Formula & Space group & Theory & Perfect-crystal positron annihilation lifetime [ps] \\
\hline
Heusler Co$_2$TiAl & - & r2SCAN, with the LDA for the positron & 107 \\
Ti$_5$Si$_4$ & P4$_1$2$_1$2, no. 92 & r2SCAN, with the LDA for the positron & 141 \\